Computed values

formula; space group; case; method; remark; result
Ti2NiAg intermetallic; P4mm, no. 99; -; HSE06; -; theoretical electronic band gap 0.00 eV
KRb3Br4F4; Amm2; -; PBEsol; -; low-frequency dielectric constant 9.0
C2Co4CuFeSc2; I4/mmm, no. 139; external pressure of 8 GPa; PBEsol; -; wavenumber of the lowest-lying optical phonon at the Brillouin zone centre (negative if imaginary) 81.41 1/cm
ordered Sc0.5Al0.5N; R3m, no. 160; external pressure of 16 GPa; GW (G₀W₀@PBE); -; theoretical electronic band gap 4.15 eV
Al2As2InP; I-4m2, no. 119; uniaxial strain ∥ [110]: -3%; PBEsol; without LO-TO splitting; top zone-centre optical mode 403 1/cm
CaO6PdSb2; R3, no. 146; -; r²SCAN; doubtful: this method may have relaxed the cell to another structure than the given one; average electron effective mass 0.92 m_0
Ag2Na4O3Rb2S; Pm, no. 6; -; r²SCAN; -; "mass per unit volume 3.611 g cm⁻³; average nearest-neighbour interatomic distance 2.297 Å; length of lattice vector a 5.805 Å; cell length b 4.161 Å; c 10.64 Å; cell angle beta (conventional cell) 90.02 degrees"
gallium lutetium aluminum sulfide Ga2LuAlS6; R3, no. 146; -; r²SCAN; -; "mass per unit volume 4.539 g cm⁻³; length of lattice vector a 6.284 Å; c 17.13 Å; average Ga-site bond length (6 nearest neighbors) 2.534 Å"
ordered Hg0.5Mg0.5Se; Pmc2_1, no. 26; -; r²SCAN; -; wavenumber of the lowest-lying optical phonon at the Brillouin zone centre (negative if imaginary) 20.92 1/cm
I2PtTe; P2_1/m, no. 11; -; rev-vdW-DF2; -; mean atomic volume 33.6 Å³ per atom
Au3Cu5 intermetallic; Cmmm, no. 65; -1.2% (001) biaxial strain; r²SCAN; -; "mean density of states in a window of roughly ±0.2 eV centred on EF 0.299 states/eV per atom; strain energy 1.816 meV/atom; mean in-plane stress (negative in compression) -1.797 GPa"
Ag2BePbSeTe3; P1, no. 1; -; HSE06; -; E_form -0.26 eV/atom
La2Mn2O3S2; I4/mmm, no. 139; -; WC; "not the ground state; doubtful: it includes the strain energy of another functional's geometry"; E_form -2.27 eV/atom
full-Heusler AlFe2Ta; Fm-3m, no. 225; +1.6% (110) biaxial strain; r²SCAN; -; "wavenumber of the lowest-lying optical phonon at the Brillouin zone centre (negative if imaginary) 208.4 1/cm; average κL at 300 K 27.28 W m⁻¹ K⁻¹; directionally averaged lattice thermal conductivity at 300 K without isotope scattering 27.69 W m⁻¹ K⁻¹"
Hf2WRu intermetallic; P4/mmm, no. 123; -; r²SCAN; -; E_form -0.32 eV/atom
TaHfWMo; F-43m; -; r²SCAN; -; "mean density of states in a window of roughly ±0.2 eV centred on EF 1.122 states/eV per atom; average electron speed at the Fermi level 5.656 10⁵ m/s; arithmetic mean of the Voigt and Reuss shear moduli 62.02 GPa; Hill Young's modulus EH 169.5 GPa; C11 302.7 GPa; C12 166.4 GPa"
W4Ag intermetallic; I4/mmm, no. 139; -; MACE-MPA-0 (machine-learned potential); -; E_form 0.44 eV/atom
niobium palladium silicide NbPdSi; Pnma, no. 62; -; PET-OMAD-S (machine-learned potential); -; "arithmetic mean of the Voigt and Reuss shear moduli 80.27 GPa; Hill Young's modulus EH 211.3 GPa; Voigt-Reuss-Hill Poisson ratio ν_VRH 0.316; isotropic aggregate VP 5.924 km/s; vt (polycrystal) 3.071 km/s; θD from the mean sound velocity 416.9 K"
yttrium platinum germanide Y2PtGe; Amm2, no. 38; -; r²SCAN; without LO-TO splitting; top zone-centre optical mode 193 1/cm
ordered Sc0.25Ga0.5Al0.25N; Pmm2, no. 25; -; HSE06; -; theoretical minimum direct energy gap 3.958 eV
TaRuCu2 intermetallic; I4/mmm, no. 139; -; PBEsol; -; "wavenumber of the lowest-lying optical phonon at the Brillouin zone centre (negative if imaginary) 141.6 1/cm; phonon-induced electrical resistivity parallel to the basal plane at 300 K 14.69 uOhm cm; c-axis ρe-ph at 300 K 24.37 uOhm cm; electron-phonon mass enhancement parameter λ 0.335; average distance an electron travels between collisions at 300 K 9.595 nm"
ordered Sn0.5Ge0.5; P6_3mc, no. 186; uniaxial strain ∥ [0001]: -1%; PBEsol; -; "mean density of states in a window of roughly ±0.2 eV centred on EF 0.040 states/eV per atom; strain energy 0.972 meV/atom; tension-positive uniaxial stress -1.076 GPa"
ordered In0.75Ga0.25Se0.75S0.25; Cm, no. 8; uniaxial strain ∥ [001]: +1.5%; r²SCAN+D3(BJ); -; "longest center-to-vertex distance in the Se coordination polyhedron 2.668 Å; average transverse strain -0.400 %"
SiO2; P21/c; -2.4% biaxial strain in the (001) plane; optPBE-vdW; -; "strain energy 2.842 meV/atom; mean in-plane stress (negative in compression) -1.114 GPa"
thallium magnesium fluoride Tl2MgF4; I4/mmm, no. 139; -; r²SCAN; -; "wavenumber of the lowest-lying optical phonon at the Brillouin zone centre (negative if imaginary) 37.69 1/cm; average ε∞ 3.321; polarization-averaged long-wavelength refractive index 1.822; birefringence (ne − no) -0.050"
bismuth antimonide BiSb7; R3m, no. 160; -; HSE06; -; theoretical electronic band gap 0.00 eV
SrMgScPt2 intermetallic; I-4m2, no. 119; -; PBEsol; -; wavenumber of the lowest-lying optical phonon at the Brillouin zone centre (negative if imaginary) 88.61 1/cm
Cs2PdF3Cl; Amm2; -; HSE06; -; E_form -2.13 eV/atom
CdCu2GeS2Se2; Fmm2, no. 42; -; r²SCAN; -; "mass per unit volume 5.189 g cm⁻³; average nearest-neighbour interatomic distance 2.342 Å; length of lattice vector a 7.945 Å; cell length b 7.974 Å; c 10.79 Å; average Ge-site bond length (4 nearest neighbors) 2.328 Å"
ordered SbTeSe0.75S0.25; P1, no. 1; -; PBEsol; -; mean atomic volume 28.9 Å³ per atom
Ti2TaAl5 intermetallic; Pmm2, no. 25; -; PBEsol; -; bulk elastic modulus 126 GPa
NiGe (nickel germanide); P2_13, no. 198; -; HSE06; doubtful: the average over energy may be far from the value at the Fermi level itself, and can even change the other way; mean density of states in a window of roughly ±0.2 eV centred on EF 0.249 states/eV per atom